First-principles data

When the monoclinic Hf3C2O(100) surface (C2/m, no. 12) (9.7 Å film) is calculated with DFT-r2SCAN, the surface energy is 2.70 J/m². When the cubic Cd3Zr(111) surface (Pm-3m, no. 221) (7.5 Å film) is calculated with DFT (LDA) (remark: doubtful: it includes the strain energy of another functional's geometry), the surface energy is 1.38 J/m². When the (100) surface of HfNb2VC4 (I4/mmm) (11.1 Å film) is calculated with r2SCAN+SOC (remark: doubtful: it includes the strain energy of another functional's geometry), the surface energy is 1.54 J/m². When the (11-20) surface of CaYPt4In2 (P-6m2) (4.5 Å film) is calculated with PET-OMat-S (machine-learned potential), the surface energy is 0.94 J/m².